Task: estimate the scalar-relativistic r2SCAN result for the Cl–Cr pair (neutral atoms, isolated) (b = 0 trajectory on the lowest electronic state found, as a function of relative translational energy) (remark: not checked against measurements).
Answer: distance of closest approach (at 1 eV) 1.623 Å, distance of closest approach (at 3 eV) 1.556 Å, distance of closest approach (at 10 eV) 1.405 Å, distance of closest approach (at 30 eV) 1.188 Å, distance of closest approach (at 100 eV) 0.913 Å and distance of closest approach (at 300 eV) 0.699 Å

Q: What does transition-state theory on ωB97M-V//r2SCAN+rVV10 give for bis(ethylcyclopentadienyl)ruthenium adsorbed on a full inhibitor layer of dichlorodimethylsilane (bound by SiMe2Cl2 + H* → SiC2H6Cl* + HCl; 2.6 per nm²) on amorphous Si$_3$N$_4$ film surface with NH$_2$ and NH site densities of 4.3 and 4.3 nm⁻², respectively (supercell area of 1.16 nm²) (remark: not checked against measurements; one patch of a glass that a learned potential made; the slab has a lower form; with estimated vibrations)?
A: The Arrhenius activation energy of molecular desorption (250 °C) is 0.84 eV, the log10 of the rate constant of molecular desorption in s⁻¹ (150 °C) is 8.2, the log10 of the rate constant of molecular desorption in s⁻¹ (250 °C) is 10.1 and the log10 of the rate constant of molecular desorption in s⁻¹ (350 °C) is 11.4.

Q: What does DFT (r2SCAN) give for amorphous W$_4$N with one W atom replaced by Mo (mean across local environments, one per site) (remark: not checked against measurements; a learned potential made the glass; some hops differ from the host atom's; sites were chosen for an easy hop of the host's atom)?
A: The binding energy to a neighbouring W vacancy (positive if they attract) is 0.01 eV and the activation energy of the vacancy hop relative to W's own (barrier difference less binding) is -0.17 eV.

Q: What does r2SCAN+rVV10 give for the reaction Ti-O + H2 → Ti-H + H-O of one molecule with one Ti-O bond in a-TiO$_2$ (on average for 3 bonds taken as representative) (remark: barely checked against measurements; a learned potential made the glass; probably about 0.2 eV too low, to judge by coupled cluster on molecules; the search is unsure in glasses with a metal; reducing the cations instead may be far more favourable; at some sites the attacked bond doesn't fully break; at some sites it includes a lasting rearrangement of the glass)?
A: The transition-state energy (relative to the free gas and the empty glass) is 2.08 eV.